DFT results

With DFT-r2SCAN, we obtain for PdGe(001)/Ge(111) interface with B substituted for Ge (incorporated dose: 1.2x10^14 at/cm2) (remark: the Fermi level reaches a band edge; an idealized interface; this method failed its lab check) an n-type Schottky barrier height of 0.35 eV and a hole barrier height of 0.00 eV. With r²SCAN with HSE06 band edges, we obtain for a film of IrO2 on β-Ga2O3(100) (remark: this method failed its lab check) an n-SBH of 1.76 eV and a p-SBH of 2.43 eV. Calculations on Tl(0001) on an AlF3(10−10) substrate with r²SCAN+rVV10 with HSE06 band edges yield an n-SBH of 1.38 eV. Calculations on cubic BaMoO3(100) on a rhombohedral Ba3Nb2O8(01-12) substrate with r²SCAN+rVV10 with HSE06 band edges (remark: this method failed a lab check: a barrier's change between two metals on one substrate) yield an n-SBH of 1.82 eV and a p-SBH of 4.37 eV. With r²SCAN+rVV10 with HSE06 band edges, we obtain for cubic Nb3Ge(110) on a monoclinic Lu2WO6(001) substrate (remark: this method failed a lab check: a barrier's change between two metals on one substrate) an n-SBH of 0.65 eV and a p-SBH of 4.09 eV. With r²SCAN with HSE06 band edges, we obtain for OsB2 on AlN(10-10) (remark: this method failed its lab check) an n-SBH of 2.00 eV and a p-SBH of 3.61 eV. With r²SCAN with HSE06 band edges, we obtain for a film of ScRu on InGaP2(001) (remark: this method failed its lab check) an n-SBH of 0.46 eV and a p-SBH of 1.27 eV. Calculations on a film of ErBi on GaN(0001) with r²SCAN with HSE06 band edges (remark: this method failed its lab check; 4f levels left out) yield an n-SBH of 0.85 eV and a p-SBH of 2.30 eV.